Calculated properties

compound  symmetry  case  theory  mean outward shift of the defect site's first shell of neighbours [Å]  largest shift of a host atom [Å]
cotunnite (PbCl2)  Pnma  neutral Cl vacancy (4-fold site), 24-atom cell  DFT-PBEsol  0.002  0.565
Ga3Al2As5  R3m  neutral Ga-on-As antisite (site 1 of 5), 40-atom cell  DFT-PBEsol  0.027  0.111
GaBP2  R3m  neutral B monovacancy (VB), calculated in a cell of 28 atoms  DFT (r2SCAN)  -0.321  1.826
Mg3P2  P-3m1  neutral Mg vacancy (6-fold site), 30-atom cell  DFT-PBEsol  0.132  0.234
PtIrSi2  P21/m  neutral Si antisite on the Ir site (SiIr), calculated in a cell of 32 atoms  DFT-PBEsol  -0.006  0.222
SnSi3Ge4  Pmm2  neutral Sn antisite on the Ge site (SnGe) (next to 4 Si), calculated in a cell of 32 atoms  DFT-PBEsol  0.127  0.129
quaternary Heusler AlCoFeV  -  neutral Co antisite on the Fe site (Co_Fe), calculated in a cell of 32 atoms  DFT (r2SCAN)  0.008  0.022
ScInN2  R-3m  neutral In vacancy, 28-atom cell  DFT (r2SCAN)  0.127  0.128
Mn2TeSe  R-3m  neutral Te monovacancy (VTe), calculated in a cell of 28 atoms  DFT-PBEsol  0.449  0.487
Co2Sr2O5  P4/mmm  neutral Co monovacancy (VCo) (14-fold site), calculated in a cell of 36 atoms  DFT-PBE  0.188  0.188
alpha-VSO5  P4/n  neutral O monovacancy (v_O) (1-fold site), calculated in a cell of 28 atoms  DFT (r2SCAN)  0.621  0.621
MoGaAs  Fmm2  neutral Mo vacancy, under +0.8% of biaxial strain in the (110) plane, 27-atom cell  DFT-PBEsol  -0.010  0.101
Ge2Si  P-1  neutral Ge vacancy (site 2 of 4), 24-atom cell  DFT (r2SCAN)  -0.120  0.281
Al2AsSb  P3m1  neutral As vacancy (site 3 of 3), 48-atom cell  DFT-PBEsol  -0.413  1.223
Al4Ga4As3Sb5  P1  neutral Ga monovacancy (VGa) (site 2 of 4), calculated in a cell of 32 atoms  DFT-PBE  -0.224  0.538
AlAgCs2Cl6  Fm-3m  neutral Ag monovacancy (VAg), calculated in a cell of 40 atoms  DFT-PBEsol  0.102  0.102
Ti2AlN  Cmcm  neutral N vacancy, under -0.5% of biaxial strain in the (10-10) plane (on the ordered crystal's own axes), 32-atom cell  DFT-PBEsol  0.052  0.063
PbSi2C3  P63mc  neutral C vacancy (next to 4 Si), 36-atom cell  DFT-PBEsol  0.017  0.243
Hf2AgSb3  P-4m2  neutral Ag antisite on the Hf site (AgHf), calculated in a cell of 24 atoms  DFT-PBEsol  0.017  0.181
MoWGeSi3  P4mm  neutral W antisite on the Ge site (WGe), calculated in a cell of 24 atoms  DFT-PBE  -0.002  0.029
NbTaK2O6  Amm2  neutral O monovacancy (VO) (site 4 of 5), calculated in a cell of 30 atoms  DFT (r2SCAN)  0.162  0.188
zinc-blende AlP  F-43m  neutral P monovacancy (VP), calculated in a cell of 32 atoms  DFT (LDA)  -0.174  0.174
GaGe2SbTe5  P3m1  neutral Sb antisite on the Ge site (SbGe) (site 1 of 2), calculated in a cell of 36 atoms  rVV10  0.070  0.159
WTaSSe3  P3m1  neutral S antisite on the W site (SW), calculated in a cell of 24 atoms  PBE+D3(BJ)  0.095  0.174